Q: What does HSE06-D3(BJ)//r²SCAN+rVV10 give for the etch step *Ni + *OH + HBr(g) → *Ni-Br + H2O(g) (HBr turning OH into H2O; once the site has reacted with 1 HBr) on clean NiO(100) (cell area 1.38 nm²) (remark: not checked against measurements; no Hubbard U)?
A: The adsorption energy before reaction (negative if bound) is -0.70 eV, the reaction energy ΔE = E(separated products) − E(separated reactants) is -0.26 eV and the final-state energy before desorption, relative to the separated reactants is -0.07 eV.

Q: What does r²SCAN ΔSCF on r²SCAN+rVV10 geometries give for a C atom (bonded to 3 H and C; C-C 1.53 Å; one of 2 alike) of intact adsorbed GaEt3 on clean Si(100)-p(2×2) with buckled dimers (θ = 0.85 nm⁻²) (remark: its lab check passed, but had no case like this; at best metastable, as a reacted form is lower)?
A: The carbon 1s ionisation energy referred to the adsorbate-free surface's vacuum level after calibration against a single measured line is 288.94 eV.

Task: estimate the rev-vdW-DF2 result for the H-transfer step from adsorbed CH₂CH to the Ru(101̄1) surface, CH₂CH* → C₂H₂* + H* (remark: this method missed its lab check).
Answer: forward barrier Ea,fwd, referenced to the adsorbed reactant 0.08 eV

Q: What does LAK ΔSCF on r²SCAN geometries give for an In atom (neighbours O at 2.06, 2.09, 2.10, 2.22 and 2.35 Å; nearest metal Ga at 3.12 Å) in a-In–Ga–Zn–O with cation ratio In:Ga:Zn = 2:1:1 (quenched, defect-free, sample ID 4) (remark: not checked against measurements; a learned potential made the glass)?
A: The core-electron binding energy shift ΔCEBE of In 3d from the In mean in the defect-free film is 0.12 eV.

Q: What does r²SCAN-D4//ωB97X-D3(BJ) give for gaseous AlH2(NHtBu) (name: (tert-butylamido)dihydridoaluminium) (remark: this method's mean absolute error is over its lab check's limit)?
A: The first vertical ionization energy is 8.68 eV.

Q: What does transition-state theory on r²SCAN+rVV10 give for the reaction [C6H5S]* + HfCl4 → Cl* + [C6H5S]HfCl3 at a full inhibitor layer of benzenethiol (bound by PhSH + OH* → C6H5S* + H2O; 4.2 per nm²), less one molecule per cell, on amorphous HfO2 with 6.7 OH per nm² (1.19 nm² cell, gas at 10 Pa) (remark: not checked against measurements; from a constrained structure, not a true saddle; one patch of a glass that a learned potential made; the products lie above the transition state; with estimated vibrations)?
A: The Arrhenius activation energy at 250 °C, relative to the adsorbed state is 0.69 eV, the base-10 logarithm of the Arrhenius A factor for reaction from the adsorbed precursor state in s⁻¹ at 250 °C is 13.1, the log10 of the forward rate constant from the adsorbed state (s⁻¹) at 250 °C is 6.5 and the log10 of the reaction probability per surface collision at 250 °C is -0.5.

Task: estimate the HSE06 result for interstitial hydrogen in amorphous indium zinc oxide (In:Zn = 1:1) (6-site mean, nearest metal neighbours of the hydroxyl O: 1 In, 2 Zn) (remark: a learned potential made the glass; not checked against measurements).
Answer: minimum one-hop energy barrier, proton to another O atom, q = +1 0.68 eV

Q: What does LAK give for AuAgCs₂Cl₆ [No. 225] (r2SCAN-relaxed structure) (remark: without dispersion, so weakly bound layers or chains may lie too far apart)?
A: The average Fermi velocity is 5.90 ×10⁵ m/s.

Q: What does ωB97X-D3(BJ) give for the transition state of the gas-phase reaction Hf(CH3O)(MeCp)2(CH3) + SiH3NHSiH3 → Hf(N(SiH3)2)(CH3O)(MeCp)2 + CH4 (singlet path; second reactant: a molecular model of an imide bridge; surface modeled: silicon nitride)?
A: The r(H–C) for the bond being formed is 1.44 Å and the forming-bond H-C Mayer BO is 0.40.

Task: estimate the RPBE//r²SCAN+rVV10 result for the removal of one surface atom as ZrF4(g) on hydroxylated monoclinic ZrO2(-111), with 4.5 bridging OH per nm², after adsorbing 4.5 HF per nm² (1.33 nm² cell) (remark: not checked against measurements; a rebuilt layer, which a real surface needn't reach; an upper bound).
Answer: removal energy at the easiest site found, with any ligands taken from the surface 3.35 eV

Q: What does transition-state theory with Eckart tunneling on ωB97M-V//ωB97X-D3(BJ) give for gas-phase HCl activation by Co(CO)₃ through oxidative addition to yield CoHCl(CO)₃ (remark: this method missed its lab check on rates; overstated, as the saddle lies below the reactants; may be far slower at low pressure)?
A: The log10 of the ratio of reaction rate to collision rate at 100 °C in the high-pressure limit is -2.2, the log10 of the ratio of reaction rate to collision rate at 200 °C in the high-pressure limit is -2.2, the log10 of the ratio of reaction rate to collision rate at 300 °C in the high-pressure limit is -2.3 and the log10 of the ratio of reaction rate to collision rate at 400 °C in the high-pressure limit is -2.3.

Task: estimate the rev-vdW-DF2 result for CNH₂(a) → NH₂(a) + C(a) on the molybdenum (111) surface.
Answer: transition-state C–N bond length for the bond being broken 2.07 Å, magnitude of the imaginary vibrational wavenumber at the saddle point, slab kept rigid 339 cm-1, net QTAIM charge on the adsorbate in the transition state -1.30 e and zero-point energy contribution to the forward activation barrier -0.10 eV

Task: estimate the HSE06 on r²SCAN geometries result for an O atom (bonded to 1 In, 2 Ga and 1 Zn; 3.31 Å from the defect) at interstitial H (charge -1; as a hydroxyl; nearest metals Ga at 2.3 Å, In at 2.4 Å, In at 2.4 Å, Zn at 2.5 Å and Ga at 2.5 Å) in amorphous In-Ga-Zn oxide (In:Ga:Zn = 2:2:1) (remark: such values missed their lab check; a learned potential made the glass; it may ionize in a larger cell; metals trap two of the electrons, and in HSE06 such forms are almost never as stable as charge +1).
Answer: ¹⁷O NMR quadrupolar coupling parameter C_Q -2.37 MHz

Q: What does HSE06 on r²SCAN geometries give for an O atom (neighbours Ga at 1.89 Å (which has 4 O), Zn at 1.99 Å (4 O), Ga at 1.99 Å (4 O), In at 2.29 Å (5 O); 2.43 Å from the defect) at interstitial H (charge -1; as H on metal; nearest metals Ga at 1.7 Å, In at 2.1 Å, In at 2.4 Å, Zn at 2.8 Å and In at 3.0 Å) in a-In–Ga–Zn–O with cation ratio In:Ga:Zn = 1:2:1 (remark: such values missed their lab check; a learned potential made the glass; usually not the lowest form at this charge; includes a lasting rearrangement of the glass)?
A: The ¹⁷O NMR quadrupolar coupling parameter C_Q is -2.99 MHz and the ηQ is 0.44.

Task: estimate the RPBE on rescaled r²SCAN geometries result for the C-C pair (interstitial C) in CuAl2 [I4/mcm] (θ phase structure, 96-site supercell, 5.16 Å apart, sharing no host neighbours, each C beside 4 Al) (remark: not checked against measurements; may not be converged with the k-mesh).
Answer: Eb (positive if bound) -0.013 eV

Task: estimate the r²SCAN-D4//PBE0-D3(BJ) result for the gas-phase reaction Co(MeCp)(CO)2 + H2 → CoH(CO)2 + MeCpH (remark: not checked against measurements; the saddle lies below the separated products; the products need a change of spin; oxidative addition wasn't searched).
Answer: Δ‡H (one step, 298 K, from separated reactants) 191.8 kJ/mol

Task: estimate the rev-vdW-DF2 result for the dissociation of adsorbed SiH₂I into adsorbed SiHI and H on the Co/Si-terminated CoSi(100) surface.
Answer: transition-state Si–H bond length for the bond being broken 2.35 Å, magnitude of the imaginary vibrational wavenumber at the saddle point, slab kept rigid 303 cm-1, net QTAIM charge on the adsorbate in the transition state 0.07 e and zero-point energy contribution to the forward activation barrier -0.05 eV

Task: estimate the HSE06 result for interstitial oxygen near the interface between amorphous Al₂O₃ and the underlying amorphous InGa₃Zn₂O₈ (host a-Al₂O₃, depth from interface 2: 2.9 Å, bonded neighbors: 2 O at q = +2, 3 Al at q = -2) (remark: one site in one model; a metastable level; the glass itself may hold the carrier; this method missed its lab check).
Answer: (-1/-2) charge transition level above the a-Al₂O₃ VBM 1.87 eV and CTL (-1/-2) depth below the a-Al₂O₃ CBM 3.57 eV

Q: What does r²SCAN+rVV10 give for the reaction Ge-H* + PCl3 → Ge-Cl* + PHCl2 on Ge(100)-(2×1), with one H on each dimer atom (1.28 nm² cell)?
A: The r(Ge–Cl) for the bond formed, product structure is 2.19 Å.

Q: What does transition-state theory on r²SCAN+rVV10 give for the reaction Ru(C6H6)(chd) → Ru(C6H6)* + chd (Ru(C6H6)(chd) = (benzene)(1,3-cyclohexadiene)ruthenium) at a full inhibitor layer of bis(dimethylamino)dimethylsilane (bound by SiMe2(NMe2)2 + H* → SiC4H12N* + C2H7N; 2.1 per nm²), less one molecule per cell, on amorphous SiO₂ with 4.1 OH per 100 Å² of surface (cell footprint 1.45 nm², gas pressure set to 10 Pa) (remark: not checked against measurements; from a constrained structure, not a true saddle; one patch of a glass that a learned potential made; other bonds change too; the constraint may raise the top; the reference layer relaxed to a lower form; the slab has a lower form; the true top may be higher; with estimated vibrations)?
A: The log10 of the net rate per site in s⁻¹ at 150 °C, ignoring competing reactions is -35.4, the log10 of the net rate per site in s⁻¹ at 250 °C, ignoring competing reactions is -28.9 and the log10 of the net rate per site in s⁻¹ at 350 °C, ignoring competing reactions is -24.4.

Q: What does ωB97M-V//ωB97X-D3(BJ) give for the gas-phase fragmentation of PFCl₂⁺ to F⁺ and neutral PCl₂ (remark: not checked against measurements)?
A: The dissociation energy D_0 is 12.31 eV.

Q: What does B2GP-PLYP-D3(BJ)//ωB97X-D3(BJ) give for the gas-phase dissociative ionization e⁻ + ZnH(SiMe3) → Zn(SiMe3)⁺ + H + 2 e⁻ (remark: not checked against measurements)?
A: The thermodynamic threshold energy at 0 K is 8.95 eV.

Q: What does r²SCAN+rVV10 give for polar orthorhombic (Pca21) Hf0.5Zr0.5O2 with Ca on 6.25% of the cation sites and Nb on 12.5% of the cation sites (stress-free, one quasi-random Hf13Zr13Nb4Ca2O64 cell, lowest unconstrained path found for polarization reversal in 32 formula units)?
A: The transition-state cell volume normalised by the number of cation sites is 33.59 Å³ and the calculated band gap (at the transition state) is 3.53 eV.

Task: estimate the r2SCAN result for Ni substituting for Al at the metastable form of the coincidence interface of NiAl(110) with N-terminated wurtzite AlN(000-1) (one antisite atom per 0.93 nm², matched at 8:11 surface cells, rotated by 12.4°, AlN strained by 3.7% and -2.7%) (remark: not checked against measurements; an idealized interface, with no sites tried inside the AlN; the clean interface may be only metastable; the conductor would break within itself first; the fracture surfaces are metastable).
Answer: E_seg,FS (antisite, bulk NiAl substitutional site to NiAl fracture surface, negative if bound) -0.32 eV